When an In atom (bonded to 6 O; 3.92 Å from the defect) at an O vacancy (charge 0; the missing O was bonded to 1 In and 3 Zn; nearest metals In at 1.5 Å, Zn at 1.5 Å, Zn at 2.4 Å, Zn at 2.9 Å and In at 3.5 Å) in amorphous indium gallium zinc oxide with an atomic ratio of In:Ga:Zn = 5:1:6 is calculated with r²SCAN (remark: such values missed their lab check, which had only other elements; a learned potential made the glass; it may ionize in a larger cell; the sign means little, as η is near 1), the quadrupole coupling C_Q of ¹¹⁵In is -191 MHz and the field-gradient asymmetry η is 0.94.